First-principles data

compound; space group; system; functional; remark; result
ZrMoN2; P-6m2; -; GGA-PBE; -; formation energy from the elements -0.9 eV atom⁻¹
WAs; I41md; on the lattice of NbAs; GGA-PBE; -; "D(E) averaged from about 0.2 eV below to about 0.2 eV above EF 0.735 states/eV per atom; average electron speed at the Fermi level 3.615 10⁵ m/s"
G-phase Ta6Fe16Si7; -; -; GGA-PBE; -; formation energy from the elements -0.5 eV atom⁻¹
TaNbMoP3 (tantalum niobium molybdenum phosphide); #38; -; PET-OMat-S (machine-learned potential); -; min. optical phonon freq. at Γ (imag. as negative) 99.91 cm^-1
W2MoN3 (tungsten molybdenum nitride); #38; -; WC; -; D(E) averaged from about 0.2 eV below to about 0.2 eV above EF 0.520 states/eV per atom
Zn2AsBr; #160; -; DFT-LDA; -; formation energy from the elements -0.4 eV atom⁻¹
GeGa3SbSe7; #156; -; rVV10; without LO-TO splitting; maximum zone-center phonon frequency (no LO-TO splitting) 216 cm^-1
intermetallic Ru2RhAl3; #47; -; GGA-PBE; -; "mass density 7.901 g/cm^3; mean NN distance 2.594 Å; cell length a 3.000 Å; lattice parameter b 4.247 Å; c lattice constant 12.73 Å; average distance from the Rh site to its 8 nearest neighbors 2.602 Å"